Formula  Symmetry  Method  Remark  ΔE<sub>mix</sub> vs. Cmmm Sc<sub>3</sub>CoAg<sub>2</sub> and Cmmm Sc<sub>3</sub>FeAg<sub>2</sub> [meV per atom]
Sc<sub>6</sub>FeCoAg<sub>4</sub>  #38  LDA  doubtful: it includes the strain energy of another functional's geometry  -0.122